Task: estimate the harmonic transition-state theory on optB88-vdW//rev-vdW-DF2 result for Ir(CH<sub>2</sub>CHCH<sub>2</sub>)(CO)<sub>3</sub>* dissociation into Ir(CH<sub>2</sub>CHCH<sub>2</sub>)(CO)<sub>2</sub>* and CO* on O-precovered Ir(111) (7.4 O/nm²) (in-plane cell area 1.61 nm²) (remark: the same calculation in rev-vdW-DF2 missed its lab check on clean surfaces' barriers; a ligand is bound by another atom than usual; an adsorbed state may be short-lived; may be too fast, as any rise to the separated fragments isn't counted).
Answer: log₁₀ of the forward rate constant k<sub>f</sub> (s⁻¹) at 200 °C 12.5, log₁₀ of the forward rate constant k<sub>f</sub> (s⁻¹) at 300 °C 12.6 and log₁₀ of the forward rate constant k<sub>f</sub> (s⁻¹) at 400 °C 12.6

Q: What does rev-vdW-DF2 give for a bilayer of PtSSe (Se-Pt-S from the bottom) on PtSSe (S-Pt-Se from the bottom) in AbC AbC stacking (sites lettered from the bottom, anions in capitals) (remark: not checked against measurements)?
A: The interlayer shear mode (SM) frequency for rigid layers is 21.1 cm^-1 and the rigid-layer compressional mode frequency is 22.7 cm^-1.